DFT results

[PW91] Hf3Zr2C2N3 (R3m), (0001) biaxial strain, ε = +1.6%: atomic volume = 12.6 Å^3/atom